Computed values

According to PET-MAD-S 1.6 (machine-learned potential), NbSiC2 (space group Pmc21, no. 26) has an elastic Debye temperature of 627.8 K.
At the MACE-MPA-0 (machine-learned potential) level, Mg2Zn2Cd2S4TeSe (space group Cm, no. 8) (1 + 1 superlattice) shows an elastic Debye temperature of 235.4 K.